Calculations on Al2Ga2SbAs3 (space group P3m1) (4 + 4 superlattice) with DFT (PBEsol) yield an E_f of -0.27 eV atom⁻¹. With DFT (LDA), we obtain for Hf2Ti2CN (space group I-4m2) (superlattice with a 1 + 1 repeat) an E_f of -1.09 eV atom⁻¹. With DFT (PBEsol), we obtain for AlInGa2N2As2 (space group Pmm2) (superlattice with a 1 + 1 repeat) a mean interatomic distance between aluminum and its 2 nearest neighbouring atoms of 2.021 Å. With HSEsol, we obtain for InBSb2 (space group P-4m2) a calculated VBM–CBM gap of 0.00 eV. With DFT (PBEsol), we obtain for In2IBr (space group Amm2) (1 + 1 superlattice) a density ρ of 5.553 g/cm^3, an average nearest-neighbor distance of 3.084 Å, a lattice constant a of 4.606 Å, a b-axis length of 4.643 Å, a c-axis lattice parameter of 12.21 Å and a mean interatomic distance between iodine and its 5 nearest neighbouring atoms of 3.275 Å. With rigid-ion Morse (force field), we obtain for Sr2ZrTiO6 (space group P4/mmm) (superlattice with a 1 + 1 repeat) an average volume per atom of 13.3 A^3/atom. With DFT (LDA), we obtain for a sheet of Ge2SbBiSe5 (two layers, turned 180°, Se over Sb) (remark: doubtful) an E_vac − E_CBM of 5.04 eV. Calculations on In2GaAlAs2P2 (space group Pmm2) (1 + 1 superlattice) with DFT (LDA) yield a density ρ of 4.764 g/cm^3, an average nearest-neighbor distance of 2.430 Å, a lattice constant a of 4.030 Å, a b-axis length of 8.115 Å, a c-axis lattice parameter of 5.735 Å and a mean interatomic distance between arsenic and its 4 nearest neighbouring atoms of 2.509 Å. Calculations on ZrPdSi2 (space group Pmn21) with DFT (PBEsol) yield an average volume per atom of 15.4 A^3/atom. Calculations on AgAlTe2 (space group I-42d) with DFT (LDA) yield an electron effective mass m* of 0.10 m0. Calculations on Ru2ZnGe (space group P4/mmm) with PET-OMat-S (machine-learned potential) yield an E_f of -0.09 eV atom⁻¹. With PBEsol+D3(BJ), we obtain for a nanosheet of Bi2SSe2 (two monolayers stacked with a 180° twist, selenium above bismuth) a calculated smallest direct gap of 0.605 eV. With PET-MAD-S 1.6+D3(BJ) (machine-learned potential), we obtain for HfSSe (space group P3m1) an elastic stiffness constant C44 of 7.86 GPa. With DFT (r2SCAN), we obtain for MnFeCoNi2 (space group Pc) (superlattice with a 2 + 2 repeat) (remark: doubtful: it includes the strain energy of another functional's geometry) an E_f of -0.02 eV atom⁻¹. Calculations on Ca2Mg2As2IBr (space group Pmm2) (superlattice with a 1 + 1 repeat) with PET-OMat-S (machine-learned potential) yield a K_0 of 23 GPa. Calculations on H2Cd2O2BrCl (space group P3m1) (superlattice with a 1 + 1 repeat) with DFT (LDA) (remark: doubtful: it includes the strain energy of another functional's geometry) yield an E_f of -1.28 eV atom⁻¹. Calculations on a nanosheet of gallium monoselenide (two monolayers stacked with a 180° twist, selenium above gallium) with DFT (r2SCAN) yield a valence band maximum below the vacuum level of 5.76 eV. With SevenNet-0 (machine-learned potential), we obtain for YScIn2Al2N6 (space group P3m1) (superlattice with a 1 + 1 repeat) an elastic stiffness constant C44 of 80.04 GPa, a Poisson's ratio from the Hill-averaged bulk and shear moduli of 0.334, a longitudinal acoustic velocity (polycrystalline average) of 6.759 km/s, a polycrystalline transverse sound velocity of 3.375 km/s and a Debye temperature Θ_D from the average sound velocity of 497.6 K. Calculations on MnFePtNi (space group P4mm) with DFT (PBEsol) yield a lattice constant a of 2.676 Å, a c-axis lattice parameter of 7.016 Å, a density ρ of 12.05 g/cm^3, an average nearest-neighbor distance of 2.528 Å and a mean interatomic distance between iron and its 12 nearest neighbouring atoms of 2.600 Å. With DFT (LDA), we obtain for CsKSn2P2 (space group P3m1) (superlattice with a 2 + 2 repeat) an electron effective mass m* of 0.15 m0. Calculations on ordered Sn0.75Si0.25 (space group P-4m2) with DFT (PBEsol) yield an E_f of 0.10 eV atom⁻¹. With optB88-vdW, we obtain for ordered PdSi0.5Ge0.5 (space group Pmc21) (superlattice with a 1 + 1 repeat) a mean density of states in a window of roughly ±0.4 eV centred on E_F of 0.278 states/eV per atom. With PET-OMAD-S (machine-learned potential), we obtain for K2SnGeSb2 (space group P3m1) (superlattice with a 2 + 2 repeat) a K_0 of 23 GPa. With DFT (PBE), we obtain for Y2TaNbO8 (space group P-4m2) (superlattice with a 1 + 1 repeat) a calculated VBM–CBM gap of 1.88 eV.